Computed values

When Sn2GeCdSe4 [Pm] is calculated with r2SCAN+rVV10, the mean distance from the Cd site to its 4 nearest neighbours is 2.749 Å. When Li2CdSiS2Te2 [C2] is calculated with DFT (PBEsol), the mean distance from the Cd site to its 4 nearest neighbours is 2.686 Å. When BaSr2Cd3O6 [C2] is calculated with HSE06 hybrid DFT, the mean distance from the Cd site to its 4 nearest neighbours is 2.188 Å. When CsH3Cd2S2O10 [C2/m] is calculated with DFT (PBEsol), the mean distance from the Cd site to its 4 nearest neighbours is 2.262 Å. We ran r2SCAN meta-GGA on Ca3Cd2AsP3 [Cm] and found that its mean distance from the Cd site to its 4 nearest neighbours is 2.649 Å. We ran HSE06 hybrid DFT on Be2CdSe3 [Cc] and found that its mean distance from the Cd site to its 4 nearest neighbours is 2.620 Å. When Ba2Cd4Si3GeO14 [Pm] is calculated with r2SCAN meta-GGA, the mean distance from the Cd site to its 4 nearest neighbours is 2.180 Å.